DFT results

DFT-r2SCAN predicts that interstitial O near the interface of amorphous Al2O3 on bixbyite In2O3(001) (1.9 Å into the amorphous Al2O3 from interface 2, bonded to 2 Al + 1 In at charge +2, bonded to 4 Al at charge -2) (remark: one site in one model; shallow levels aren't counted; the defect moves or rebonds away from this site; its depth differs with its charge) has a stable charge with the Fermi level at the VBM of bixbyite In2O3 of 1 e and a stable charge with the Fermi level at the CBM of bixbyite In2O3 of -1 e.
rev-vdW-DF2 predicts that the loss of one H atom from adsorbed SiHBr3 to the Mo(110) surface, leaving SiBr3* and H* (remark: not checked against measurements) has a reaction energy (each species adsorbed separately) of -1.36 eV.
HSE06 on r²SCAN geometries gives an O atom (bonded to 3 Ga; 3.61 Å from the defect) at an O vacancy holding one H (charge -1; as H on metal; the missing O was bonded to 3 Ga; nearest metals Ga at 1.3 Å, Ga at 1.8 Å, Ga at 2.5 Å, Ga at 3.0 Å and Ga at 3.1 Å) in a-Ga2O3 (remark: such values missed their lab check; a learned potential made the glass; metals trap two of the electrons, and in HSE06 such forms are almost never as stable as charge +1) a quadrupole coupling C_Q of ¹⁷O of 6.33 MHz.
HISS predicts that nitrogen on the silicon site in beta-Si3N4 (M_tot = 1 μ_B at q = -4, M_tot = 0 μ_B at q = -5) (remark: one charge is never the lowest (negative U); the same atoms are lower as another defect; an unsure charge correction; this method missed its lab check) has a transition level above valence band (-4/-5) of 5.30 eV and a transition level below conduction band (-4/-5) of 1.33 eV.
ωB97X-D3(BJ) predicts that gaseous Mg(OAc) (name: (acetato)magnesium) has a Hirshfeld charge on the Mg atom of 0.38 e, a Hirshfeld charge on the acetato ligand of -0.38 e, a Hirshfeld spin population on the Mg atom of 0.93 and a Hirshfeld spin population on the acetato ligand of 0.07.
PBEsol on r²SCAN geometries predicts that Mn dissolved in NiAl in Pm-3m (element-rich limits at μi = μi(pure element) or where a vacancy formation energy reaches zero, other compounds neglected) (remark: the same calculation in r2SCAN missed its lab check) has an equilibrium activation energy of diffusion by Al vacancies, from its most stable site (Ni-rich) of 3.18 eV and an equilibrium activation energy of diffusion by Al vacancies, from its most stable site (Al-rich) of 5.19 eV.
DFT-PBEsol gives the 180° DW on (11-20) in wurtzite-type MgTe (armchair polarity inversion boundary) (remark: not checked against measurements) a wall energy of 75.9 mJ/m², a barrier for the whole wall to move one step of 78.9 mJ/m² and a change in polarization across the wall of 87.2 μC/cm².
DLPNO-CCSD(T)/CBS//B3LYP-D4 plus ωB97M-V/SMD solvation predicts that the cleavage of the Si–N bond of the silicon nitride cluster model Si(NH2)2F-NHSiH3 by HF in aqueous solution (no further explicit waters, etchant at 1 mol/L, associative path) (remark: this method missed its lab check) has a Gibbs energy of the reactant complex relative to the separated reactants (25 °C) of -3.3 kJ/mol, a Gibbs energy of the first transition state relative to the separated reactants (Si-F forms and H transfer, 25 °C) of 58.6 kJ/mol, a Gibbs energy of the intermediate relative to the separated reactants (adduct, 25 °C) of -38.5 kJ/mol, a Gibbs energy of the second transition state relative to the separated reactants (Si-N breaks, 25 °C) of -37.2 kJ/mol and a Gibbs energy of the product complex relative to the separated reactants (25 °C) of -47.1 kJ/mol.
r²SCAN+rVV10 predicts that interstitial Na in wurtzite CdSe in P63mc has a Bader charge of the Na atom (defect charge +1) of 0.84 e.
RPBE//rev-vdW-DF2 gives the Sc/Si-terminated ScSi(010) surface with a layer of adsorbed CHC (lattice parameters c < a < b) (1.16 nm² of surface per periodic cell) (remark: not checked against measurements; the surface itself rearranges; at best metastable in rev-vdW-DF2; lies above a mixture of thinner and denser layers in rev-vdW-DF2) a mean formation energy per adsorbate (8.6 per nm², against CH4(g) and H2(g)) of 4.27 eV.
RPBE+D4 gives Cl substituting for Co at the coincidence interface of B20 CoSi(001) with two sheets of graphene (one solute atom per 0.77 nm², matched at 4:15 surface cells, rotated by 15°, graphene strained by 0.8% and -3%) (remark: the same calculation in r2SCAN missed its lab check; an idealized interface, with no sites tried inside the graphene; the interface was relaxed in a higher electronic state; the host has moments that may be an artifact) a Rice-Wang change in the work of separation per solute atom (negative if embrittling) (solute on the CoSi fracture surface) of -1.69 eV.
scalar-relativistic PBE0 predicts that the F–Bi pair (neutral atoms, isolated) (most stable electronic state found, E = 0 for the dissociated atoms) (remark: not checked against measurements; lacks spin-orbit coupling, which matters here) has an interaction energy (0.9 Å apart) of 148.6 eV, an interaction energy (1 Å apart) of 93.33 eV, an interaction energy (1.1 Å apart) of 56.67 eV, an interaction energy (1.2 Å apart) of 33.17 eV, an interaction energy (1.3 Å apart) of 18.33 eV and an interaction energy (1.4 Å apart) of 9.074 eV.